Computed values

According to r2SCAN+rVV10, C17H12N2O4 (P-1, no. 2) has a 2p-projected electron count per C site in the occupied bands of 2.7, a normalized first moment of the occupied C 2p projected density of states about the VBM of -4.85 eV, a 1s-projected electron count per H site in the occupied bands of 0.7, a normalized first moment of the occupied H 1s projected density of states about the VBM of -5.46 eV, a 2p-projected electron count per O site in the occupied bands of 4.4 and a normalized first moment of the occupied O 2p projected density of states about the VBM of -4.20 eV.